{"compound": "La3Bi2Te", "space_group": "Immm", "system": "(001) surface, 13.8 Å film", "method": "hybrid DFT (HSE06)", "remark": "doubtful: it includes the strain energy of another functional's geometry", "surface energy per unit area [J m⁻²]": 1.0}
{"compound": "GeBi4STe6", "space_group": "P-3m1", "system": "Se_Te defect (site 3 of 3), 1 in 18", "method": "DD-RSH-CAM", "calculated maximum bandgap in the neighbourhood of the Fermi energy [eV]": 0.621, "calculated energy gap between occupied and unoccupied states [eV]": 0.621}
{"compound": "Rb2TcCl6 (rubidium hexachlorotechnetate)", "space_group": "Fm-3m", "system": "Br_Cl defect, 1 in 24", "method": "DFT (r2SCAN)", "lattice parameter a [Å]": 9.935, "average distance from the dopant site to its nearest neighbor [Å]": 2.483, "atomic volume change ΔΩ/Ω0 [%]": 0.819}
{"compound": "CaAlSi", "space_group": "I41md", "method": "DFT (LDA)", "electronic density of states near the Fermi level (within about 0.2 eV) [states/eV per atom]": 0.356}